DFT results

CrMnSbF<sub>6</sub> (C2/c) was studied in HSE06 hybrid DFT, where its largest magnitude of the magnetisation integrated over one Mn-centred atomic sphere equals 4.24 μB, its largest magnitude of the magnetisation integrated over one Cr-centred atomic sphere equals 3.07 μB and its largest magnitude of the magnetisation integrated over one Sb-centred atomic sphere equals 0.19 μB.
CuSb<sub>2</sub> (Pnnm) was studied in r2SCAN meta-GGA, where its volume per atom equals 23 Å3/atom.
Within r2SCAN+rVV10, HgPbTl<sub>2</sub>O<sub>2</sub> (P2<sub>1</sub>/m) is found to have an electron effective mass m<sub>e</sub>* along the b direction of 0.12 m_0, a [101]-direction electron mass of 0.40 m_0 and a [10−1]-direction electron mass of 0.46 m_0.
CuUGe (P-6m2) was studied in r2SCAN meta-GGA, where its magnitude of e²qQ/h at the Ge site equals 3.02 MHz and its highest-frequency Ge NQR line equals 0.470 MHz.
MgIrSb (F-43m) was studied in r2SCAN meta-GGA, where its avg. Im ε<sub>inter</sub> for λ from 800 to 2500 nm equals 16.
Within r2SCAN meta-GGA, SnAgPtRh (F-43m) is found to have a mean atoms-in-molecules (AIM) charge on Rh of -0.34 e, a mean atoms-in-molecules (AIM) charge on Pt of -0.70 e, a mean atoms-in-molecules (AIM) charge on Ag of 0.13 e and a mean atoms-in-molecules (AIM) charge on Sn of 0.91 e.
MoNi5Zn4 (P4/mmm) was studied in r2SCAN meta-GGA, where its density of states at the Fermi level equals 0.42 per eV per atom.
GaCr<sub>2</sub>V<sub>3</sub> (P4/mmm) was studied in r2SCAN meta-GGA, where its electric field gradient V<sub>zz</sub> at Cr equals 1.42 ×10²¹ V/m², its asymmetry parameter η of the Cr EFG tensor equals 0.00, its magnitude of e²qQ/h at the Cr site equals 5.14 MHz, its highest-frequency Cr NQR line equals 2.57 MHz, its electric field gradient V<sub>zz</sub> at Ga equals -4.35 ×10²¹ V/m² and its asymmetry parameter η of the Ga EFG tensor equals 0.00.
PuNpLa<sub>2</sub>N<sub>6</sub> (P2<sub>1</sub>/c) was studied in r2SCAN meta-GGA, where its absolute local spin moment on Np including SOC equals 1.00 μB and its absolute local spin moment on Pu including SOC equals 1.74 μB.
Ag<sub>3</sub>PdSc<sub>10</sub> (P6<sub>3</sub>/mmc) was studied in r2SCAN meta-GGA, where its CIE L* equals 79, its a* coordinate in CIELAB color space equals -2, its color parameter b* equals 6 and its CIELAB chroma equals 6.
AgYRaTe<sub>3</sub> (Cmcm) was studied in r2SCAN+rVV10, where its electric field gradient V<sub>zz</sub> at Ag equals -1.36 ×10²¹ V/m², its asymmetry parameter η of the Ag EFG tensor equals 0.75, its electric field gradient V<sub>zz</sub> at Ra equals -1.08 ×10²¹ V/m², its asymmetry parameter η of the Ra EFG tensor equals 0.62, its electric field gradient V<sub>zz</sub> at Y equals 1.71 ×10²¹ V/m² and its asymmetry parameter η of the Y EFG tensor equals 0.69.
Within r2SCAN meta-GGA, ZnGa2TeO6 (C2/c) is found to have an energy separation ΔE to the next valence band of 0.00 eV.
CeNiP<sub>2</sub>O<sub>8</sub> (P-3m1) was studied in r2SCAN+U, where its m<sub>e</sub>* in the ab plane equals 46 m_0.
GaCuPdRh (F-43m) was studied in r2SCAN meta-GGA, where its occupation n_4d per Rh atom equals 8.5, its barycentre of the filled part of the Rh 4d band referenced to the Fermi energy equals -2.25 eV, its occupation n_4d per Pd atom equals 9.3, its barycentre of the filled part of the Pd 4d band referenced to the Fermi energy equals -3.38 eV, its occupation n_3d per Cu atom equals 9.7 and its barycentre of the filled part of the Cu 3d band referenced to the Fermi energy equals -2.40 eV.
Within HSE06 hybrid DFT, Ta<sub>3</sub>NpO<sub>10</sub> (Fddd) is found to have a calculated band gap E<sub>g</sub> of 4.0 eV.
lutetium molybdate (C2/c) was studied in r2SCAN meta-GGA, where its elastic constant C<sub>44</sub> equals 33.5 GPa, its elastic constant C<sub>55</sub> equals 38.0 GPa, its elastic constant C<sub>66</sub> equals 44.3 GPa, its elastic constant C<sub>15</sub> equals 0.9 GPa, its elastic constant C<sub>25</sub> equals 2.4 GPa and its elastic constant C<sub>35</sub> equals -12.2 GPa.
NiV<sub>3</sub>P<sub>4</sub>O<sub>16</sub> (Pm) was studied in r2SCAN+U, where its site-projected magnetic moment of Ni equals 1.70 μB.
La2GaSn (P21/m) was studied in r2SCAN meta-GGA, where its density of states at the Fermi level equals 0.44 per eV per atom.
Within r2SCAN meta-GGA, Pt<sub>2</sub>MnZr (I-4m2) is found to have a logarithmic derivative of the magnetic moment with respect to volume of 0.50 and a B of 181 GPa.
Pd<sub>2</sub>MnTi (I4/mmm) was studied in r2SCAN meta-GGA, where its average atomic basin volume of titanium from Bader analysis equals 10.2 Å^3, its average atomic basin volume of manganese from Bader analysis equals 12.2 Å^3 and its average atomic basin volume of palladium from Bader analysis equals 18.9 Å^3.
Within r2SCAN shifted to the HSE06 gap, BaRb<sub>4</sub>Si<sub>3</sub>O<sub>9</sub> (Ama2) is found to have a refractive index along the a axis at 589 nm of 1.63, a refractive index along the b axis at 589 nm of 1.63 and a refractive index n<sub>c</sub> at 589 nm of 1.64.
Within r2SCAN meta-GGA, VKO<sub>2</sub>F<sub>2</sub> (P2<sub>1</sub>/m) is found to have a distance to the convex hull of 21 meV per atom, a cohesive energy of 5.00 eV per atom and a density of 2.98 g cm⁻³.
ZnTl<sub>2</sub>I<sub>4</sub> (P2<sub>1</sub>) was studied in r2SCAN+rVV10, where its DOS effective mass m<sub>d</sub>* of the conduction band equals 1.3 m_0, its effective density of states in the conduction band at 300 K equals 3.7e+19 cm^-3, its energy offset of the second conduction band from the first equals 0.02 eV, its effective hole mass equals 1.3 m_0, its hole DOS effective mass equals 3.0 m_0 and its effective density of states in the valence band at 300 K equals 1.3e+20 cm^-3.
Within r2SCAN meta-GGA, Ba3Cu2HgO6 (P4/mmm) is found to have a net magnetic moment μ of 0.0 μB/atom.